DFT-PBEsol gives boron nitride (F-43m) a lattice parameter a of 3.608 Å, a crystal density of 3.511 g cm⁻³, an average distance from each atom to its closest neighbor of 1.562 Å, a d_min(B–first shell) of 1.562 Å and a distance from boron to the furthest atom in its first coordination sphere of 1.562 Å. In experiments on it, a = 3.616 Å (cubic, 300 K) and the density is 3.4 g/cm³ (zincblende, technical-grade ceramic, approximate guide value).

DFT-PBEsol predicts that CsCl-type CuY has a lattice parameter a of 3.428 Å, a crystal density of 6.287 g cm⁻³ and an average distance from each atom to its closest neighbor of 2.968 Å. In experiments on CuY (Pm-3m), a = 3.477 Å (CsCl type).

DFT-PBEsol predicts that tantalum(III) nitride (P-62m) (under 9 GPa) has a lattice parameter a of 5.133 Å, a c-axis length of 2.873 Å, a crystal density of 14.82 g cm⁻³, an average distance from each atom to its closest neighbor of 2.061 Å, a d_min(N–first shell) of 2.024 Å and a distance from nitrogen to the furthest atom in its first coordination sphere of 2.134 Å. In experiments on TaN (ε, hexagonal, P-62m) at ambient pressure, a = 5.191, c = 2.906 Å and the density is 13800 kg/m³, or 13.8 g/cm³.

DFT-PBEsol predicts that Ta2Si (I4/mcm) (at 16 GPa) has a lattice parameter a of 6.015 Å, a c-axis length of 4.930 Å, a crystal density of 14.52 g cm⁻³, an average distance from each atom to its closest neighbor of 2.534 Å, a d_min(Ta–first shell) of 2.568 Å and a distance from tantalum to the furthest atom in its first coordination sphere of 3.187 Å. In the lab, Ta2Si (I4/mcm) at ambient pressure shows a density of 13.54 g/cm³ (X-ray). In the lab, Ta2Si (tetragonal, I4/mcm) at ambient pressure shows a = 6.157 Å.